Simulation summary

[HSE06 on r²SCAN geometries] low-density amorphous structure of InGaZnO4 at 5.53 grams per cubic centimetre, Ga atom (bonded to 4 O; 3.85 Å from the defect) (the higher in coupling of 2 such) at interstitial H (charge -1; as a hydroxyl; nearest metals Ga at 2.4 Å, Ga at 2.5 Å, Zn at 2.5 Å, Zn at 2.7 Å and In at 2.9 Å) (remark: such values missed their lab check; a learned potential made the glass; metals trap two of the electrons, and in HSE06 such forms are almost never as stable as charge +1; includes a lasting rearrangement of the glass): quadrupole coupling C_Q of ⁷¹Ga = 14.7 MHz